- BeGa2S4 (I-4): r2SCANh net spin moment 0.00 Bohr magnetons per atom